Nd2Tc2O7 (Fd-3m), at 300 K by DFT-r2SCAN => cubic forces at classical thermal displacements percent of harmonic 14, four phonon percent of heat carrying phonons scattering 12, tunnelling percent of conductivity 11
AgBO₄Zn₂ (I4̄2m), at T = 300 K by DFT-r2SCAN => cubic forces at classical thermal displacements percent of harmonic 17, four phonon percent of heat carrying phonons scattering 13, tunnelling percent of conductivity 3
Al₂CaP₂ (P6₃/mmc), at T = 300 K by DFT-r2SCAN => cubic forces at classical thermal displacements percent of harmonic 17, four phonon percent of heat carrying phonons scattering 7, tunnelling percent of conductivity 1
NbO₅P (P4/n), at T = 600 K by DFT-r2SCAN => cubic forces at classical thermal displacements percent of harmonic 18, four phonon percent of heat carrying phonons scattering 24, tunnelling percent of conductivity 9
In₃Se₃Te (R3̄), at T = 300 K by r2SCAN+rVV10 => cubic forces at classical thermal displacements percent of harmonic 21, four phonon percent of heat carrying phonons scattering 9, tunnelling percent of conductivity 9
NS₃Y₃ (Pnma), at T = 600 K by DFT-r2SCAN => cubic forces at classical thermal displacements percent of harmonic 22, four phonon percent of heat carrying phonons scattering 11, tunnelling percent of conductivity 17
HfLaNbO₆ (P3̄1c), at T = 300 K by DFT-r2SCAN => cubic forces at classical thermal displacements percent of harmonic 15, four phonon percent of heat carrying phonons scattering 6, tunnelling percent of conductivity 12
BiO₆SbSn (P3̄1c), at T = 600 K by DFT-r2SCAN => cubic forces at classical thermal displacements percent of harmonic 19, four phonon percent of heat carrying phonons scattering 13, tunnelling percent of conductivity 18